Computed values

Calculations on LiCdBN2 (space group I-4m2) with DFT-PBEsol yield a frequency of the lowest Γ-point optical mode (negative values denote imaginary frequencies) of 155.2 1/cm, a one-third of the trace of the high-frequency dielectric tensor of 3.844, an orientationally averaged refractive index in the long-wavelength limit of 1.961 and a birefringence n∥ − n⊥ relative to the optic axis of 0.214. Calculations on Pb3CdS4 (space group R-3m) with PBE0 yield a calculated minimum direct band gap of 1.625 eV. Calculations on lead titanate (PbTiO3) (space group R3c) with DFT-PBEsol yield an optical transition energy (median) of 5.503 eV. With DFT-PBEsol, we obtain for MgSc2N (space group P6_3/mmc) (biaxial ε∥ = -3%, (0001) plane) a calculated band gap Eg of 0.0 eV. With DFT (r2SCAN), we obtain for NbCo2 (space group P6_3/mmc) (biaxial ε∥ = -3%, (10-10) plane) an average DOS within approximately ±0.4 eV of the Fermi level of 1.147 states/eV per atom, a spin polarisation near the Fermi level of -16.26 % and a largest atomic spin magnetic moment of 1.804 μ_B. With hybrid DFT (HSE06), we obtain for GaAlSTeSe (space group P1) (biaxial ε∥ = -1%, (100) plane) an absorption edge at α = 10 μm⁻¹ of 3.378 eV, a reflectivity at 589 nm of 20.97 %, an index of refraction n for 589 nm light of 2.690, an imaginary part of the refractive index at 589 nm of 0.000, an index of refraction n for 193 nm light of 2.473 and an imaginary part of the refractive index at 193 nm of 2.244. Calculations on LaAlO (space group P4/nmm) (biaxial ε∥ = -1%, (001) plane) with DFT (r2SCAN) yield an out-of-plane strain normal to (001) of 0.541 %. With DFT (r2SCAN), we obtain for ZrGaSn2 (space group I4/mmm) an average volume per atom of 22 A^3/atom. Calculations on Pd2Au3NiIn3 (space group P-62m) (at 5 GPa) with revTPSS yield a calculated band gap Eg of 0.0 eV. Calculations on Cd3Zn2Te4Se (space group Cm) (at 1.5 GPa) with vdW-DF yield an electron effective mass m* of 0.08 mₑ. With DFT (r2SCAN), we obtain for MnCr4Al (space group F-43m) (lattice fixed to that of WCr4Al) an avg. NN distance rNN of 2.499 Å and a Mn-site bond length averaged over the 16 nearest neighbours of 2.819 Å. Calculations on carbon disulfide (CS2) (space group Cmce) (at 0.5 GPa) with HSE06+D3 yield an absorption edge at α = 10 μm⁻¹ of 4.180 eV, a reflectivity at 589 nm of 12.84 %, an index of refraction n for 589 nm light of 2.117, an imaginary part of the refractive index at 589 nm of 0.000, an index of refraction n for 193 nm light of 0.210 and an imaginary part of the refractive index at 193 nm of 0.715. Calculations on Ge2Zn2SeTe3 (space group P3m1) with DFT (LDA) (remark: doubtful: the gap is so narrow that the bands may be crossed or inverted) yield a calculated minimum direct band gap of 0.118 eV. With HSE12s, we obtain for Ce2Se2BrCl (space group P-4m2) a largest atomic spin magnetic moment of 0.984 μ_B. Calculations on FeSnPb2O6 (space group R-3) (R-3 order with 0% unlike pairs) with HSEsol yield a largest atomic spin magnetic moment of 3.724 μ_B. With DFT-PBEsol, we obtain for zinc blende beryllium selenide (space group F-43m) (biaxial ε∥ = -1%, (111) plane) an electron effective mass m* of 0.34 mₑ. Calculations on MgIn2HfN4 (space group P2/m) with DFT (r2SCAN) yield an electron effective mass m* of 0.30 mₑ. With r2SCAN+rVV10, we obtain for BaSrCuO2F2 (space group Cmcm) an average volume per atom of 15 A^3/atom. With HISS, we obtain for Hf2CoIn (space group P4/mmm) (AFM, alternating (110) planes) (remark: doubtful: it includes the strain energy of another functional's geometry) a total energy with respect to the ferromagnetically initialised solution of 155.8 meV per Co atom. With PET-OMat-S (machine-learned potential), we obtain for SrBa4Se4S (space group Immm) a heat of formation of -2.0 eV/atom. Calculations on HfFePd6 (space group P4/mmm) with rMS-RPBEl yield a net magnetization of 0.6 μB per atom. With DFT-PBEsol, we obtain for Tl6AlGaPtO8 (space group F-43m) an electron effective mass m* of 0.13 mₑ. With DFT (r2SCAN), we obtain for LaLuAl2O6 (space group P4/mmm) a density of 7.471 g/cm^3, an avg. NN distance rNN of 2.001 Å, a cell parameter a of 3.722 Å, a lattice constant c of 7.441 Å and a Lu-site bond length averaged over the 12 nearest neighbours of 2.600 Å. With SG4, we obtain for CaMgY2O8 (space group Cm) an average DOS within approximately ±0.4 eV of the Fermi level of 0.770 states/eV per atom.